First-principles data

According to PBEsol+DMFT, V6WSn (Pm-3) has a largest lasting moment of a d shell in the paramagnet of 0.205 μB, a largest instantaneous moment of a d shell of 1.895 μB and a mass enhancement of the quasiparticles of 1.272.